Simulation summary

Formula	Space group	Case	Theory	Result
BaCa3Pb2O8	No. 6	-	r2SCAN	D_calc 6.39 g/cm³; ΔE vs. competing phases 40 meV per atom; energy of cohesion 4.89 eV atom⁻¹
Ag2BeGeS4	No. 82	-	DD-RSH-CAM with spin-orbit coupling	offset of the lowest direct gap above the band gap calculated with DD-RSH-CAM 0.00 eV
Rb4MgF6(01-12) slab	No. 167	-	r²SCAN+rVV10	γ_surf 0.52 J/m²
Li2ZnSiTe4	No. 121	-	HSE06+D3	net spin moment 0.00 Bohr magnetons per atom
ScTaC	No. 59	-	r2SCAN	D_calc 8.53 g/cm³; ΔE vs. competing phases 6 meV per atom; energy of cohesion 7.14 eV atom⁻¹; total DOS at the Fermi energy 0.30 per eV per atom
Ti2MoAu	No. 225	-	r2SCAN	net spin moment 0.00 Bohr magnetons per atom
MnV2O4	I41/amd	neutral O vacancy	r2SCAN	change in net magnetic moment per vacancy 0.00 Bohr magnetons
La3Pd4Zn4	Immm	neutral La vacancy, La-rich	r2SCAN	ΔE_f 2.92 eV